Computed values

DFT (PBEsol) predicts that monoclinic PdPt$_7$GeSi$_7$ (Pm) has a lattice parameter along the a axis of 5.601 Å, a cell length b of 3.593 Å, a c of 11.94 Å, a ρ of 12.04 g cm⁻³, an average nearest-neighbor distance ⟨d$_{NN}$⟩ of 2.427 Å and a cell angle beta (conventional cell) of 90.02 degrees.